Ga-on-Si substitution near the SiO2/polar GaN interfaces (depth 1.3 Å in a-SiO2 from interface 2 with the N face (000-1) of GaN, site with 1 N and 3 O neighbours) was studied in TASK (remark: one site in one model; involves a charge at which the stack's own anions bond to each other; the same calculation in HSE06 missed its lab check), where its transition level above valence band of GaN (+1/-1) equals 0.45 eV.